DFT results

transition-state theory on r2SCAN+rVV10 gives the reaction F* + HfCl4 → Cl* + HfFCl3 on amorphous HfO₂ with 6.7 × 10¹⁴ F atoms/cm² (cell footprint 1.19 nm², gas pressure set to 10 Pa) (remark: this method missed its lab check on sticking probabilities; one patch of a glass that a learned potential made; the saddle may be that of another motion; the slab has a lower form) a base-10 logarithm of the reverse rate coefficient in s⁻¹ at 250 °C of 6.4.